## Hf$_{3}$Ti$_{4}$Fe$_{16}$Cu (P$\bar{4}$3m)
DFT (r2SCAN) results
E$_{f}$: -0.17 eV atom⁻¹

## Co$_{7}$(CO$_{3}$)(P$_{2}$O$_{7}$)$_{3}$ (P$\bar{1}$)
r2SCAN+U results
E$_{f}$: -2.03 eV atom⁻¹

## Pb3SnTe4 (P4/mmm)
r2SCAN+rVV10 results
E$_{f}$: -0.43 eV atom⁻¹

## Si$_{2}$As$_{2}$O$_{7}$ (P$\bar{3}$)
r2SCAN+rVV10 results
E$_{f}$: -2.18 eV atom⁻¹

## Ho$_{4}$Ga$_{2}$AlSi$_{2}$ (C2/m)
DFT (r2SCAN) results
E$_{f}$: -0.77 eV atom⁻¹

## TiTa$_{2}$FeCoGeC$_{3}$ (P4mm)
DFT (r2SCAN) results
E$_{f}$: -0.52 eV atom⁻¹

## Ca$_{3}$Ag$_{4}$Au$_{3}$ (I4/mmm)
DFT (r2SCAN) results
E$_{f}$: -0.38 eV atom⁻¹

## Sr$_{3}$Tm$_{2}$Si$_{5}$ (P2$_{1}$/m)
DFT (r2SCAN) results
E$_{f}$: -0.65 eV atom⁻¹